gaseous PdCp(NH2), name: amido(cyclopentadienyl)palladium; r²SCAN-D4//ωB97X-D3(BJ) (remark: not checked against measurements; lacks the spin-orbit correction); vertical photodetachment energy of the anion in its rearranged form: 1.90 eV
CO adlayer on the Si-terminated NiSi₂(111) surface, in-plane cell area 1.15 nm²; r²SCAN+rVV10//rev-vdW-DF2 (remark: not checked against measurements); coverage-averaged adsorption energy at 0.9/nm², per adsorbate, negative when stable: -0.31 eV; coverage-averaged adsorption energy at 3.5/nm², per adsorbate, negative when stable: -0.41 eV; coverage-averaged adsorption energy at 5.2/nm², per adsorbate, negative when stable: -0.41 eV
bare alpha-Al₂O₃ (0001), surface Al atom (bonded to 3 O, and to F of the adsorbate; 0.5 Å above the adsorbate-free surface's top heavy atom; one of 2 alike) beside reacted SiF2 (split into Si (on O) and 2 × F (on Al)), θ = 0.73 nm⁻²; r²SCAN ΔSCF on r²SCAN+rVV10 geometries (remark: its lab check passed, but had no case like this; other products may be lower); Al 2p3/2 relative binding energy (substrate line set to zero): -0.41 eV; Al 2p3/2 core-level shift excluding final-state screening, relative to the same line of the substrate: -1.04 eV; core-hole screening contribution to the Al 2p3/2 BE shift relative to the substrate signal: 0.63 eV
pristine molybdenum (110) substrate, O atom (bonded to S, and to Mo of the surface; one of 2 alike) of intact adsorbed MeSO3H, θ = 0.89 nm⁻²; RPBE ΔSCF on r²SCAN+rVV10 geometries (remark: not checked against measurements; at best metastable, as a reacted form is lower); core-level O 1s binding-energy shift (relative to O bonded to S in gaseous MeSO3H, after adding the adsorbate-free surface's work function): -0.83 eV
bare Ir(111), C atom (bonded to 2 H, C and S) of intact adsorbed EtSH, coverage 0.98 per nm²; r²SCAN+rVV10; smallest bond length d(C–H): 1.09 angstrom; longest C-H bond distance: 1.10 angstrom; C-C bond distance: 1.51 angstrom; carbon–sulfur bond length: 1.84 angstrom; perpendicular height above the outermost heavy atom of the adsorbate-free substrate: 3.3 angstrom
Co solute at the Cu Σ5(210)[001] STGB (fcc), taking the place of copper atoms, 3.5 solute atoms per square nanometre; r2SCAN (remark: the solute's site lies off the boundary plane); shortest Co–Cu interatomic distance: 2.46 angstrom; Bader-analysis charge state of the cobalt solute (negative = electrons gained): 0.24 e; solute-induced expansion normal to the boundary (relative to the clean boundary): -0.01 angstrom; magnetic moment of the Co solute: 1.89 μB
CuAu-I ordered InGaAs2 (space group P-4m2), C on As's site, In and Ga in alternate (001) planes (the real alloy is mostly random), charge -1, C2v symmetry; r2SCAN; average C–Ga bond length (2 bonds of the defect C, 64-site supercell, single k-point): 2.048 angstrom; total spin magnetic moment: 0 μB
free-standing monolayer h-BN with a four-atom hole (one N and its three neighbours) whose 6 rim atoms each carry one H, plus one adsorbed Pd atom; r²SCAN+rVV10 (remark: not checked against measurements); through-plane migration barrier across the sheet from the landing site: 0.50 eV
gaseous HfF4(thf), name: tetrafluoro(tetrahydrofuran)hafnium; binary-encounter-Bethe (BEB) theory on Hartree-Fock orbitals with an ωB97M-V threshold (remark: not checked against measurements; Hartree-Fock's electronic state may differ from DFT's); total electron impact ionisation cross-section at 100 eV: 16.9 Å²; total electron impact ionisation cross-section at 200 eV: 14.8 Å²; total electron impact ionisation cross-section at 500 eV: 9.46 Å²; total electron impact ionisation cross-section at 1000 eV: 5.93 Å²
the reaction Ir(acac)2* + H* → Ir(acac)* + Hacac* on Al/Ir-terminated IrAl(110), Hacac: acetylacetone (enol), acac: acetylacetonate; r²SCAN+rVV10//rev-vdW-DF2 (remark: this method puts whole depositions too far uphill); reaction energy with each species adsorbed separately: 0.21 eV
nitrogen vacancy in an O-rich TiN(001)/a-ZrO₂/TiN(001) stack (5.2 additional O per nm²), interface 1, electrode-side interfacial plane, coordination 5 Ti, 8.6×10^13 cm^-2; LAK (remark: one site in one model; the defect moves or rebonds away from this site; includes another atom's leaving its site; includes a wider rearrangement of the stack; only its sign was checked against measurements); change in the barrier to electrons at the gate electrode (positive when the effective work function goes up): -0.19 eV
Nb segregated at the Σ7 (213̄0)[0001] symmetric tilt grain boundary in hcp Ru, one segregated atom for every 0.61 nm² of boundary; r2SCAN (remark: only its sign was checked against measurements; the host has moments that may be an artifact); ΔW_sep per solute atom (Rice-Wang), as-cleaved solute site, negative for embrittlement: 0.55 eV; Δ(2γ_int), solute left at its as-cleaved site: 0.14 J m⁻²
[Bi(H₂O)₈]³⁺(aq) + C₆H₄O₂²⁻(aq) ⇌ [Bi(C₆H₄O₂)(H₂O)₃]⁺(aq) + 5 H₂O, ligand, in any protonation state: catecholate; PBE0-D3(BJ)/SMD//B3LYP-D4 with 12 explicit outer waters (remark: the same calculation in ωB97M-V/SMD missed its lab check; the method's mean absolute error on like measurements is 2.2 log units); decadic logarithm of the complexation constant at 25 °C: 24.3
gallium(III) nitride, vacancy–aluminum complex (V_Ga–Al_Ga), charge -2, spin 1/2, about C1 symmetry, nucleus: Ga with 4 N at 1.92 to 1.97 Å, 1.92 Å from the atom with the most spin; DD-PBE0 on HSE06 geometries (remark: the isotropic part lacks core polarization); A_iso(⁶⁹Ga): -97.4 MHz; anisotropic part (A∥ − a_iso)/2 of the ⁶⁹Ga hyperfine interaction: 1.01 MHz
the gas-phase dissociation Pd(PF3)3 → Pd(PF3)2 + PF3; PBE0-D3(BJ)//ωB97X-D3(BJ) (remark: not checked against measurements); energy required to break the bond at T = 0 K: 1.06 eV
antimony incorporated at one Si lattice site 0.5 Å beneath the Si-terminated (112) surface of MoSi₂ (tetragonal); RPBE on rescaled rev-vdW-DF2 geometries (remark: the same calculation in rev-vdW-DF2 missed its lab check on pure metals); ΔE for host + SbH₃(g) → host with Sb in place of one Si + 3/2 H₂(g) + Si(s): -1.02 eV; E_segr from a like site at 4.4 Å depth to this site (negative if exothermic): -1.85 eV
a-InZnO (In:Zn = 1:1), Zn atom (bonded to 5 O; 3.64 Å from the defect) at an O vacancy (charge 0; the missing O was bonded to 3 In and 1 Zn; nearest metals In at 2.0 Å, In at 2.4 Å, Zn at 2.6 Å, In at 2.8 Å and Zn at 3.4 Å); r2SCAN (remark: such values missed their lab check; a learned potential made the glass); nuclear quadrupole coupling constant C_Q of ⁶⁷Zn: 8.5 MHz; electric field gradient asymmetry parameter: 0.15
oxygen vacancy in amorphous In₂O₃, 180-atom supercell, sample 2, E_F at the CBM, referenced to ½O₂; r2SCAN (remark: a learned potential made the glass; not checked against measurements); site-minimum formation energy, charge +2: 0.95 eV
clean AlN(101̄0) surface, C atom (bonded to 3 H and N; one of 4 alike) of intact adsorbed SiMe2(NMe2)2, θ = 1.08 nm⁻²; r²SCAN on r²SCAN+rVV10 geometries (remark: at best metastable, as a reacted form is lower); C Bader charge (ground state): 0.24 e; final-state Bader charge of C, including the core-hole charge: -0.81 e; change in adsorbate Bader electron population from the ground state to the core-hole state (overestimates electron transfer): 0.14; highest minus lowest initial-state C 1s core-level shift (CLS) among like atoms: 0.12 eV
iPrNH2 adsorbed on α-cristobalite SiO2(101) with 4.9 single silanols per nm², molecular adsorbate, areal density 0.61 nm⁻²; r²SCAN+rVV10 (remark: this method missed its lab check); adsorbate binding energy E_b (more negative = stronger binding): -1.01 eV
clean TiSi₂(001) with the C54 structure, reaction MoO2Cl2 → MoO2Cl* + Cl* at a full inhibitor layer of ethanol (bound by EtOH → C2H5O* + H*; 5.1 per nm²), less one molecule per cell,, A = 1.57 nm² per cell; optB88-vdW//r²SCAN+rVV10 (remark: not checked against measurements; an unconfirmed saddle; other bonds change too; the inhibitors move aside, over an unknown barrier; the slab has a lower form); E_TS − E(separated reactants): -1.10 eV; energy barrier with respect to the adsorbed state: 0.77 eV
a-Al₂O₃-coated a-InGaZn₄O₇, Al atom (bonded to 6 O at 1.83 to 2.03 Å; 2.1 Å into the amorphous Al2O3 from the interface) in a stack; HSE06 ΔSCF (remark: atoms' shifts narrowly missed their lab check; one small model of the interface; the frozen core made Al's shifts 12% off in test molecules); Al 2p BE shift (reference: mean peak position inside the amorphous Al₂O₃ film): 0.60 eV
gas-phase abstraction TiCpCl3 + H → TiCpCl2 + HCl; transition-state theory with Eckart tunneling on PW6B95-D3(BJ)//ωB97X-D3(BJ) (remark: not checked against measurements); decadic logarithm of the reaction rate constant in cm³ per molecule per second at 100 °C in the high-pressure limit: -13.1; decadic logarithm of the reaction rate constant in cm³ per molecule per second at 200 °C in the high-pressure limit: -12.7; decadic logarithm of the reaction rate constant in cm³ per molecule per second at 300 °C in the high-pressure limit: -12.4; decadic logarithm of the reaction rate constant in cm³ per molecule per second at 400 °C in the high-pressure limit: -12.1
gas-phase reaction GeCl4 → GeCl3 + Cl; PBE0-D3(BJ); reaction enthalpy for bond cleavage at 298 K: 362.4 kJ mol⁻¹; molar reaction entropy Δ_rS_m at 298 K and 1 bar: 153 J/(mol K)